DFT results

crystal  symmetry  system  method  remark  result
SrAuSi3  Fmm2  -  vdW-DF  -  average DOS within approximately ±0.4 eV of the Fermi level 0.289 states/eV per atom
Zr3PtSe8  P-3m1  under 3 GPa  LDA  -  average DOS within approximately ±0.4 eV of the Fermi level 0.205 states/eV per atom
Co2NiCu3Zn3Al3  Cmm2  -  r2SCAN  -  average DOS within approximately ±0.4 eV of the Fermi level 0.301 states/eV per atom; DOS spin polarization near E_F -1.84 %; maximum phonon frequency at Γ (simulation cell) 348.3 1/cm; maximum local spin moment 1.141 μB; mixing energy relative to NiCuZnAl and CoCuZnAl in the P4mm structure -7.637 meV/atom
Ti3S3Se2Te  Cm  -  r2SCAN+D3(BJ)  -  average DOS within approximately ±0.4 eV of the Fermi level 0.338 states/eV per atom; maximum phonon frequency at Γ (simulation cell) 373.4 1/cm
WCdAl2  I4/mmm  -  LDA  -  average DOS within approximately ±0.4 eV of the Fermi level 0.220 states/eV per atom
VN (vanadium mononitride)  I4/mmm  at the lattice parameters of FeN  LDA  -  average DOS within approximately ±0.4 eV of the Fermi level 0.705 states/eV per atom; maximum phonon frequency at Γ (simulation cell) 636.6 1/cm
TaVIr2O8  Immm  (001) plane strained biaxially by +0.5%  N12  -  average DOS within approximately ±0.4 eV of the Fermi level 0.498 states/eV per atom; maximum local spin moment 0.000 μB; strain-induced change in total energy 0.972 meV/atom; average in-plane stress (tensile positive) 3.375 GPa
Pt2Pd2Ag  C2/m  -  LDA  -  average DOS within approximately ±0.4 eV of the Fermi level 1.425 states/eV per atom
La2Rh4ZnIn5  Cmmm  -  r2SCAN  doubtful  average DOS within approximately ±0.4 eV of the Fermi level 0.622 states/eV per atom
Hf2WPd  Cmmm  -  WC  -  average DOS within approximately ±0.4 eV of the Fermi level 0.697 states/eV per atom
CaFe2SiP  I4mm  -  PBEsol  -  average DOS within approximately ±0.4 eV of the Fermi level 0.777 states/eV per atom; maximum phonon frequency at Γ (simulation cell) 424.2 1/cm
ScTiZr6Cu4  I4mm  -  vdW-DF-cx  -  average DOS within approximately ±0.4 eV of the Fermi level 0.763 states/eV per atom
C5Ge4Si3  P3m1  -  HSE06  -  average DOS within approximately ±0.4 eV of the Fermi level 0.118 states/eV per atom
TaWN2  P-6  -  LDA  -  average DOS within approximately ±0.4 eV of the Fermi level 0.448 states/eV per atom
ScZr4  I4/m  -  r2SCAN+rVV10  -  average DOS within approximately ±0.4 eV of the Fermi level 1.360 states/eV per atom
Co6ZnGaGe4  P6/mmm  -  r2SCAN  -  average DOS within approximately ±0.4 eV of the Fermi level 0.636 states/eV per atom; DOS spin polarization near E_F -48.50 %; maximum local spin moment 0.818 μB
TaNb2C3  P4/nmm  -  PBEsol  -  average DOS within approximately ±0.4 eV of the Fermi level 0.338 states/eV per atom; Hill shear modulus 214.0 GPa; Young's modulus E in the Hill approximation 527.4 GPa; elastic stiffness coefficient c11 605.2 GPa; elastic stiffness coefficient c12 260.6 GPa; elastic stiffness coefficient c13 128.4 GPa
CaLaMg4As4  C2/m  -  optPBE-vdW  -  average DOS within approximately ±0.4 eV of the Fermi level 0.307 states/eV per atom; mixing energy relative to CaMg2As2 and LaMg2As2 in the P-3m1 structure 16.23 meV/atom
ordered Ge0.8Sn0.1Si0.1  Cm  -  SOGGA  -  average DOS within approximately ±0.4 eV of the Fermi level 0.056 states/eV per atom
Cu3AsS4  P-43m  -  WC  -  average DOS within approximately ±0.4 eV of the Fermi level 0.391 states/eV per atom
Hf2Zr3NbN6  P-6m2  -  r2SCAN+rVV10  -  average DOS within approximately ±0.4 eV of the Fermi level 0.282 states/eV per atom
B6N5As  Pmm2  -  PBEsol  -  average DOS within approximately ±0.4 eV of the Fermi level 0.048 states/eV per atom
Ta2AgBr12  P-1  -  LDA  -  average DOS within approximately ±0.4 eV of the Fermi level 0.332 states/eV per atom
ZrTi7C2N2  Imm2  -  OFR2  -  average DOS within approximately ±0.4 eV of the Fermi level 0.579 states/eV per atom; mixing energy relative to Zr4CN and Ti4CN in the Cmmm structure 23.19 meV/atom
TaPt2Se4STe  Cm  -  r2SCAN+D3(BJ)  -  average DOS within approximately ±0.4 eV of the Fermi level 0.306 states/eV per atom; maximum phonon frequency at Γ (simulation cell) 315.7 1/cm; mixing energy relative to TaPt2Se5Te and TaPt2S5Te in the Cm structure 4.779 meV/atom
Ta8AlGaGe2  P422  -  AM05  -  average DOS within approximately ±0.4 eV of the Fermi level 0.600 states/eV per atom
HfZnIn2  C2/m  -  WC  -  average DOS within approximately ±0.4 eV of the Fermi level 0.337 states/eV per atom
LaYSbBi  Cm  -  HSE06  -  average DOS within approximately ±0.4 eV of the Fermi level 0.105 states/eV per atom
Ta4GeSi7  Pmm2  -  SCAN  -  average DOS within approximately ±0.4 eV of the Fermi level 0.272 states/eV per atom
Co2Al3RuCu2  I4mm  -  LDA  -  average DOS within approximately ±0.4 eV of the Fermi level 0.909 states/eV per atom; DOS spin polarization near E_F -7.57 %; maximum local spin moment 0.327 μB
W2InGaO8  Imm2  at 3 GPa  AM05  -  average DOS within approximately ±0.4 eV of the Fermi level 0.442 states/eV per atom
ZrTa2Rh9  P-3m1  +2% uniaxial deformation along [11-20], cell otherwise fixed  vdW-DF3-opt2  -  average DOS within approximately ±0.4 eV of the Fermi level 0.728 states/eV per atom